Relaxed structures from a DFT study of Zn on Al's site at the Al core of the 30° Shockley partial in AlAs (F-43m)

They can include metastable forms and reference structures, such as a clean host or a free molecule. Learned potentials proposed many of the starting structures, and made any amorphous part.

The defect in the dipole's cell (Al287As288Zn, charge +2, net moment 1 μB), relaxed in r2SCAN:
576
Lattice="21.4726 -19.6914 0.9582 20.3661 19.6914 -0.876 0 0 16.0645" pbc="T T T"
As 12.512 9.412 -0.37
Al 14.847 10.225 -0.258
Al 28.767 10.237 -0.315
As 17.217 6.141 -0.2
As 24.184 6.133 -0.161
Al 19.539 6.952 -0.165
Al 26.489 6.959 -0.213
As 19.512 9.41 -0.188
As 26.462 9.41 -0.229
Al 21.831 10.224 -0.18
As 14.873 12.694 -0.245
As 21.833 12.682 -0.154
Al 17.208 13.507 -0.169
Al 24.147 13.499 -0.181
As 21.942 2.855 -0.074
Al 17.286 3.686 -0.128
Al 24.245 3.679 -0.092
As 17.27 15.971 -0.095
As 24.169 15.957 -0.111
Al 19.607 16.805 -0.063
Al 15.241 0.416 0.046
As 12.996 -0.461 0.129
As 19.766 -0.416 0.061
As 26.713 -0.426 0.08
Al 22.073 0.401 0.052
Al 19.903 -2.87 0.175
Al 13.017 -2.923 0.281
Al 26.897 -2.881 0.255
As 29.336 -6.966 0.397
As 31.681 -3.619 0.402
Al 10.744 -6.305 0.461
Al 31.663 -6.112 0.49
As 10.779 -3.896 0.467
As 8.402 -7.015 0.589
Al 6.102 -2.902 0.704
Al 34.039 -2.856 0.791
As 6.147 -0.43 0.842
Al 3.909 0.443 0.942
As 41.257 -0.42 1.033
As 34.236 -0.386 1.118
Al 38.96 0.418 1.075
As 4.236 2.884 1.196
Al 6.598 3.682 1.268
Al 34.572 3.775 1.444
As 6.653 6.142 1.374
As 34.591 6.214 1.497
Al 8.999 6.925 1.559
Al 11.345 10.248 1.617
As 11.441 2.817 1.667
As 32.252 3.05 1.664
As 13.707 6.136 1.714
Al 29.941 7.03 1.671
As 29.936 9.467 1.682
As 9.595 -0.615 1.753
Al 13.764 3.676 1.79
As 27.656 6.156 1.791
Al 16.037 6.952 1.794
Al 23.02 6.95 1.846
As 16.021 9.413 1.763
As 22.991 9.406 1.826
Al 18.349 10.227 1.817
Al 25.303 10.223 1.788
As 18.363 12.689 1.841
As 25.297 12.677 1.812
As 18.459 2.861 1.904
As 25.411 2.86 1.924
Al 20.774 3.678 1.922
Al 27.699 3.703 1.857
As 20.706 6.134 1.853
Al 20.687 13.508 1.862
As 20.738 15.969 1.938
Al 23.059 16.803 1.923
Al 21.081 -15.983 2.148
As 16.311 -0.414 2.11
As 23.248 -0.425 2.074
As 30.115 -0.427 2.068
Al 11.786 0.403 2.056
Al 18.615 0.41 2.07
Al 25.54 0.406 2.062
Al 32.257 0.676 2.082
As 18.759 -16.815 2.176
As 21.144 -13.525 2.236
Al 23.47 -12.708 2.25
As 21.079 -3.692 2.192
Al 16.441 -2.869 2.215
Al 23.392 -2.88 2.203
Al 16.538 -12.676 2.293
As 16.533 -10.227 2.325
As 23.491 -10.247 2.283
Al 18.849 -9.416 2.282
Al 25.819 -9.438 2.33
As 18.823 -6.961 2.269
As 25.811 -6.974 2.307
Al 14.183 -6.16 2.349
Al 21.139 -6.149 2.256
As 14.142 -3.703 2.309
As 28.099 -3.694 2.298
Al 28.138 -6.162 2.381
Al 9.563 -3.015 2.393
Al 30.426 -2.869 2.352
As 30.494 -10.287 2.476
Al 11.893 -9.439 2.461
As 11.881 -6.995 2.494
As 32.838 -6.96 2.525
Al 7.239 -6.206 2.609
Al 35.181 -6.175 2.712
As 7.253 -3.757 2.663
Al 7.497 0.413 2.731
As 35.238 -3.704 2.781
Al 37.596 -2.895 2.878
As 2.836 -0.424 2.957
Al 0.548 0.421 3.001
As 37.813 -0.434 3.069
Al 35.543 0.416 3.107
As 7.819 2.822 3.263
As 35.683 2.876 3.409
Al 33.437 7.013 3.526
Al 10.189 3.586 3.608
As 10.181 6.07 3.596
As 12.512 9.409 3.647
Al 31.105 3.85 3.686
As 31.105 6.27 3.669
Al 12.511 6.931 3.7
Al 28.774 10.254 3.705
As 14.944 2.856 3.839
As 17.211 6.133 3.818
Al 26.492 6.969 3.801
As 19.513 9.41 3.829
As 26.468 9.421 3.788
Al 14.847 10.224 3.76
Al 21.833 10.228 3.836
As 14.87 12.693 3.773
Al 24.161 13.511 3.835
As 21.948 2.858 3.942
As 28.868 2.881 3.863
Al 17.275 3.675 3.892
Al 24.249 3.684 3.923
As 24.188 6.138 3.856
Al 19.535 6.95 3.853
As 21.844 12.689 3.862
Al 17.204 13.503 3.851
As 17.261 15.967 3.929
As 24.214 15.975 3.904
Al 19.595 16.8 3.957
As 19.8 -0.418 4.076
As 26.693 -0.429 4.099
Al 15.086 0.409 4.083
Al 22.096 0.405 4.072
Al 28.965 0.422 4.065
As 22.223 -16.811 4.15
Al 17.627 -15.976 4.201
Al 24.556 -15.984 4.169
As 17.61 -3.694 4.219
As 24.576 -3.699 4.232
Al 19.916 -2.873 4.193
As 12.749 -0.428 4.192
As 17.675 -13.518 4.285
As 24.627 -13.525 4.261
Al 19.994 -12.698 4.252
Al 26.961 -12.715 4.33
As 20.004 -10.239 4.287
Al 15.379 -9.419 4.345
Al 22.326 -9.426 4.287
As 15.356 -6.969 4.34
As 22.307 -6.967 4.273
Al 24.631 -6.159 4.302
Al 17.665 -6.148 4.28
Al 12.958 -2.881 4.301
Al 26.894 -2.882 4.274
As 13.071 -10.244 4.435
As 26.994 -10.248 4.351
As 29.34 -6.96 4.411
As 31.699 -3.617 4.411
Al 29.328 -9.441 4.46
Al 10.688 -6.142 4.486
Al 31.67 -6.115 4.503
As 10.644 -3.654 4.498
As 8.393 -6.989 4.608
Al 6.173 -2.9 4.716
Al 34.071 -2.888 4.785
As 6.43 -0.434 4.81
Al 4.089 0.412 4.931
As 34.381 -0.436 5.111
As 41.219 -0.426 5.064
Al 38.938 0.423 5.11
Al 32.238 0.678 5.081
As 4.265 2.868 5.204
Al 6.615 3.672 5.267
Al 34.592 3.781 5.438
As 6.662 6.137 5.378
As 34.597 6.217 5.514
Al 9.004 6.926 5.568
Al 11.346 10.25 5.632
As 11.397 2.787 5.708
As 32.285 3.026 5.65
As 13.695 6.117 5.735
Al 29.943 7.025 5.695
As 29.937 9.463 5.7
Al 13.741 3.651 5.816
As 27.656 6.158 5.806
Al 16.029 6.942 5.811
As 16.017 9.406 5.779
As 22.988 9.406 5.842
Al 18.346 10.223 5.833
Al 25.3 10.22 5.805
As 25.291 12.672 5.833
As 18.463 2.862 5.917
As 25.412 2.86 5.941
Al 20.775 3.679 5.936
Al 27.697 3.706 5.858
As 20.706 6.134 5.868
Al 23.019 6.951 5.861
As 18.364 12.686 5.857
Al 20.688 13.507 5.876
As 20.742 15.969 5.948
Al 23.064 16.808 5.926
As 16.328 -0.421 6.063
As 23.253 -0.423 6.104
As 30.26 -0.379 6.064
Al 18.624 0.41 6.055
Al 25.548 0.407 6.094
As 18.755 -16.811 6.195
Al 21.078 -15.979 6.168
As 21.082 -3.691 6.215
Al 16.44 -2.875 6.214
Al 23.397 -2.879 6.224
As 21.143 -13.521 6.253
Al 16.544 -12.674 6.308
Al 23.467 -12.699 6.267
As 16.535 -10.224 6.347
As 23.493 -10.239 6.299
Al 18.852 -9.414 6.301
Al 25.822 -9.43 6.349
As 18.824 -6.959 6.291
As 25.819 -6.965 6.323
Al 14.186 -6.166 6.348
Al 21.141 -6.148 6.276
As 14.142 -3.712 6.286
As 28.121 -3.679 6.31
Al 11.659 0.389 6.274
Al 11.894 -9.446 6.442
As 11.883 -7.003 6.439
Al 28.148 -6.151 6.396
Al 30.448 -2.84 6.352
As 30.496 -10.286 6.489
As 32.837 -6.957 6.542
Al 7.233 -6.215 6.64
Al 9.536 -3.011 6.631
Al 35.181 -6.176 6.733
As 7.23 -3.771 6.718
As 35.234 -3.703 6.807
Al 37.59 -2.89 6.902
As 2.864 -0.416 6.907
Al 0.568 0.422 6.98
Al 7.366 0.438 6.954
As 37.777 -0.425 7.105
Al 35.512 0.467 7.147
As 9.54 -0.606 7.254
As 7.78 2.857 7.3
As 35.679 2.906 7.428
Al 33.437 7.025 7.541
Al 10.166 3.605 7.638
As 10.173 6.083 7.614
Al 31.106 3.786 7.679
As 31.122 6.222 7.677
Al 12.507 6.935 7.717
As 12.512 9.413 7.663
Al 28.766 10.238 7.723
As 17.216 6.142 7.834
Al 26.487 6.959 7.819
As 19.511 9.41 7.846
As 26.462 9.41 7.804
Al 14.848 10.224 7.776
As 14.872 12.693 7.791
As 14.967 2.858 7.852
As 28.858 2.895 7.876
Al 17.285 3.687 7.905
Al 24.245 3.681 7.94
As 24.183 6.134 7.872
Al 19.538 6.953 7.869
Al 21.83 10.225 7.853
As 21.832 12.683 7.88
Al 17.207 13.506 7.866
Al 24.146 13.5 7.852
As 17.269 15.972 7.944
As 24.168 15.958 7.923
Al 29.041 0.458 8.046
As 21.943 2.855 7.959
Al 19.607 16.805 7.972
As 19.767 -0.415 8.096
As 26.762 -0.421 8.104
Al 15.24 0.416 8.079
Al 22.074 0.402 8.09
As 22.229 -16.811 8.161
Al 17.633 -15.97 8.223
Al 24.564 -15.985 8.174
As 17.593 -3.687 8.237
As 24.591 -3.691 8.248
Al 19.903 -2.87 8.208
As 12.995 -0.461 8.162
As 17.677 -13.514 8.303
As 24.63 -13.526 8.268
Al 19.996 -12.695 8.27
Al 26.967 -12.724 8.34
As 20.009 -10.237 8.304
Al 22.33 -9.423 8.305
As 22.315 -6.963 8.289
Al 24.638 -6.153 8.318
Al 17.654 -6.144 8.297
Al 13.016 -2.923 8.313
Al 26.914 -2.878 8.289
As 26.995 -10.255 8.365
Al 15.369 -9.414 8.362
As 15.34 -6.961 8.359
As 29.338 -6.962 8.428
As 31.686 -3.617 8.427
As 13.051 -10.22 8.451
Al 29.329 -9.444 8.475
Al 10.743 -6.305 8.494
Al 31.666 -6.116 8.521
As 10.778 -3.896 8.5
As 8.401 -7.014 8.624
Al 6.101 -2.901 8.738
Al 34.051 -2.896 8.81
As 6.147 -0.429 8.877
Al 3.908 0.443 8.978
As 34.318 -0.424 9.115
As 41.259 -0.42 9.071
Al 38.965 0.422 9.122
As 4.236 2.885 9.23
Al 6.597 3.682 9.301
As 6.653 6.143 9.406
Al 34.601 3.784 9.473
As 34.594 6.219 9.528
Al 32.267 0.667 9.642
Al 8.999 6.925 9.591
Al 11.344 10.25 9.649
As 11.44 2.817 9.699
As 32.275 3.047 9.698
As 13.706 6.136 9.747
Al 29.95 7.012 9.702
As 29.941 9.452 9.711
As 9.595 -0.615 9.786
Al 13.764 3.677 9.823
As 27.659 6.155 9.821
Al 16.037 6.953 9.827
As 16.019 9.415 9.797
Al 25.302 10.223 9.821
As 25.297 12.677 9.844
As 18.458 2.862 9.936
Al 27.697 3.704 9.892
As 20.705 6.134 9.885
Al 23.019 6.951 9.879
As 22.99 9.407 9.858
Al 18.347 10.228 9.851
As 18.361 12.69 9.876
Al 20.686 13.509 9.896
As 25.413 2.857 9.953
Al 20.773 3.679 9.954
As 20.736 15.97 9.973
Al 23.058 16.804 9.957
As 16.31 -0.414 10.142
As 23.269 -0.422 10.102
As 30.192 -0.408 10.13
Al 11.786 0.403 10.088
Al 18.613 0.41 10.102
Al 25.569 0.405 10.092
As 18.759 -16.811 10.214
Al 21.082 -15.981 10.183
As 21.084 -3.69 10.223
Al 16.44 -2.87 10.247
Al 23.399 -2.878 10.235
As 21.146 -13.523 10.269
Al 16.544 -12.674 10.326
Al 23.472 -12.706 10.282
As 23.494 -10.244 10.315
Al 18.851 -9.414 10.314
As 18.825 -6.959 10.301
As 25.818 -6.968 10.34
Al 21.142 -6.147 10.288
As 14.141 -3.704 10.341
As 28.117 -3.683 10.333
As 16.535 -10.225 10.357
Al 25.822 -9.433 10.363
Al 14.182 -6.162 10.38
Al 28.146 -6.155 10.415
Al 9.563 -3.015 10.426
Al 30.453 -2.875 10.396
As 30.494 -10.286 10.508
Al 11.894 -9.443 10.492
As 11.881 -6.999 10.525
As 32.835 -6.957 10.56
Al 7.239 -6.206 10.643
Al 35.179 -6.174 10.748
As 7.253 -3.756 10.696
As 35.23 -3.704 10.823
Al 7.497 0.414 10.764
Al 37.585 -2.89 10.914
As 2.833 -0.423 10.992
Al 0.543 0.421 11.04
As 37.779 -0.424 11.099
Al 35.51 0.452 11.186
As 7.819 2.822 11.295
As 35.675 2.903 11.459
Al 10.189 3.587 11.64
As 10.181 6.071 11.628
Al 33.439 7.008 11.565
As 31.115 6.235 11.694
Al 12.51 6.933 11.733
As 12.511 9.411 11.68
Al 28.777 10.247 11.734
Al 31.098 3.807 11.757
Al 26.494 6.967 11.834
As 26.47 9.419 11.818
Al 14.845 10.229 11.794
As 14.865 12.699 11.811
As 14.944 2.856 11.871
As 28.854 2.881 11.9
Al 17.275 3.675 11.924
As 17.21 6.134 11.85
As 24.19 6.137 11.886
Al 19.535 6.95 11.885
As 19.512 9.41 11.861
Al 21.833 10.228 11.869
As 21.843 12.689 11.894
Al 17.2 13.508 11.884
Al 24.161 13.511 11.867
As 24.215 15.975 11.936
As 21.949 2.857 11.972
Al 24.25 3.682 11.955
As 17.252 15.973 11.963
Al 19.588 16.802 11.99
As 19.804 -0.418 12.103
As 26.728 -0.426 12.123
Al 15.086 0.408 12.116
Al 22.101 0.404 12.096
Al 29.006 0.439 12.142
As 22.221 -16.811 12.186
Al 17.626 -15.971 12.241
Al 24.554 -15.984 12.202
Al 19.917 -2.873 12.223
As 12.748 -0.429 12.224
As 17.676 -13.513 12.321
As 24.626 -13.525 12.293
Al 19.994 -12.695 12.285
As 20.005 -10.237 12.319
Al 22.327 -9.424 12.32
As 22.309 -6.965 12.304
Al 24.633 -6.158 12.334
Al 17.665 -6.149 12.311
As 17.611 -3.694 12.25
As 24.581 -3.697 12.263
Al 12.958 -2.882 12.333
Al 26.902 -2.882 12.311
Al 26.96 -12.715 12.362
As 26.992 -10.25 12.384
Al 15.378 -9.421 12.378
As 15.355 -6.971 12.372
As 29.338 -6.963 12.446
As 13.07 -10.248 12.466
Al 29.327 -9.442 12.492
Al 10.688 -6.145 12.517
Al 31.666 -6.111 12.54
As 10.645 -3.656 12.53
As 31.695 -3.618 12.461
As 8.395 -6.994 12.638
Al 6.173 -2.9 12.749
Al 34.063 -2.857 12.828
As 6.431 -0.434 12.843
Al 4.09 0.412 12.964
As 34.293 -0.414 13.112
As 41.198 -0.424 13.098
Al 38.909 0.419 13.151
As 4.265 2.868 13.236
Al 6.615 3.672 13.3
As 6.662 6.136 13.41
Al 34.563 3.794 13.499
As 34.599 6.229 13.555
Al 9.003 6.926 13.6
Zn 32.244 0.663 13.669
As 11.397 2.787 13.74
As 32.275 3.035 13.712
Al 29.951 7.013 13.725
As 29.94 9.454 13.727
Al 11.344 10.252 13.665
Al 13.741 3.652 13.848
As 13.695 6.117 13.767
As 27.658 6.158 13.837
Al 16.029 6.942 13.843
As 16.017 9.407 13.81
Al 25.301 10.219 13.836
As 18.463 2.861 13.948
Al 27.692 3.707 13.905
As 20.707 6.133 13.899
Al 23.021 6.949 13.892
As 22.989 9.404 13.873
Al 18.346 10.223 13.865
As 18.363 12.686 13.887
As 25.292 12.671 13.864
Al 20.688 13.508 13.907
As 25.408 2.856 13.971
Al 20.777 3.678 13.967
As 20.741 15.97 13.978
Al 23.063 16.808 13.957
As 16.329 -0.421 14.094
As 23.252 -0.425 14.127
As 30.19 -0.417 14.147
Al 18.626 0.409 14.084
Al 25.549 0.402 14.115
As 18.748 -16.814 14.233
Al 21.071 -15.982 14.202
As 21.081 -3.691 14.246
Al 16.441 -2.875 14.246
As 21.139 -13.523 14.286
Al 16.544 -12.668 14.345
Al 23.464 -12.702 14.3
As 23.488 -10.244 14.331
Al 18.852 -9.412 14.334
As 18.824 -6.958 14.323
Al 21.141 -6.148 14.308
As 14.142 -3.712 14.318
As 28.103 -3.7 14.348
Al 23.395 -2.88 14.253
Al 11.659 0.389 14.307
As 16.537 -10.22 14.38
Al 25.817 -9.437 14.381
As 25.81 -6.974 14.356
Al 14.186 -6.167 14.38
Al 28.137 -6.163 14.431
Al 30.422 -2.849 14.402
As 30.495 -10.286 14.522
Al 11.894 -9.448 14.475
As 11.883 -7.005 14.471
As 32.834 -6.957 14.577
Al 7.234 -6.217 14.67
As 7.231 -3.772 14.749
Al 9.537 -3.011 14.663
Al 35.174 -6.162 14.77
As 35.219 -3.69 14.851
Al 37.575 -2.883 14.937
As 2.861 -0.416 14.937
Al 0.564 0.421 15.008
Al 7.367 0.438 14.985
As 37.731 -0.418 15.144
Al 35.439 0.45 15.17
As 9.54 -0.606 15.286
As 7.78 2.857 15.332
As 35.664 2.895 15.468
As 10.173 6.083 15.646
Al 33.429 7.028 15.579
Al 10.166 3.605 15.67
Al 31.102 3.798 15.712
As 31.112 6.235 15.723
Al 12.507 6.935 15.749
As 14.968 2.858 15.884
As 28.852 2.89 15.911
Al 28.988 0.443 16.076
As 22.229 -16.813 16.192
Al 24.563 -15.987 16.206
Al 17.614 -15.977 16.257
As 17.673 -13.519 16.337
As 24.629 -13.528 16.3
Al 19.991 -12.699 16.303
As 20.005 -10.241 16.336
Al 22.326 -9.427 16.338
As 22.309 -6.968 16.321
Al 17.654 -6.143 16.329
As 17.592 -3.687 16.269
As 24.578 -3.699 16.28
Al 26.966 -12.726 16.372
As 26.994 -10.258 16.398
Al 15.368 -9.412 16.396
As 15.34 -6.959 16.392
Al 24.631 -6.159 16.35
As 13.05 -10.216 16.486
Al 29.327 -9.446 16.508
